Calculated properties

HSE06 gives LaNiSb (P-6m2, no. 187) a calculated band gap of 0.00 eV.
HSE06 gives N$_2$BrCl (C2/c, no. 15) a calculated band gap of 3.29 eV.
HSE06 predicts that CaZnO$_2$ (Pna2$_1$, no. 33) has a calculated band gap of 3.84 eV.
HSE06 predicts that RbPdInCl$_6$ (P312, no. 149) has a calculated band gap of 2.76 eV.